First-principles data

## Rb3TeSe2 (space group P-62m)
r2SCAN+rVV10 results
magnetization M: 0.00 μB/atom

## iron orthovanadate (FeVO4) (space group Cmcm)
r²SCAN results
magnetization M: 0.00 μB/atom

## ZrCrAs2 (space group P63mc)
r²SCAN results
magnetization M: 0.00 μB/atom

## ScTiSn (space group P4/nmm)
r2SCAN+rVV10 results
magnetization M: 0.00 μB/atom

## CdZnSn2Sb4 (space group I-4)
r2SCAN+rVV10 results
magnetization M: 0.00 μB/atom

## Ga2Si2O7 (space group P21/c)
r2SCAN+rVV10 results
magnetization M: 0.00 μB/atom

## Sc3Bi2Se (space group Immm)
r²SCAN results
magnetization M: 0.00 μB/atom

## Pd3Pb2S2 (space group I213)
r2SCAN+rVV10 results
magnetization M: 0.00 μB/atom

## Mg3HgTe4 (space group I-42m)
r²SCAN results
magnetization M: 0.00 μB/atom

## DyIr2Si2 (space group P4/nmm)
r²SCAN results
remark: 4f moments left out
magnetization M: 0.00 μB/atom

## Ta2NiAs (space group P21/m)
r2SCAN+rVV10 results
magnetization M: 0.00 μB/atom

## Sc4As3Te (space group Cmmm)
r2SCAN+rVV10 results
magnetization M: 0.00 μB/atom